r²SCAN+rVV10 run on AgNb2Te4 (space group Pm) finished: modulus of elasticity in shear = 24 GPa, Young modulus = 64 GPa
r²SCAN run on Nb4VSe8 (space group P63/mmc) finished: modulus of elasticity in shear = 55 GPa, Young modulus = 131 GPa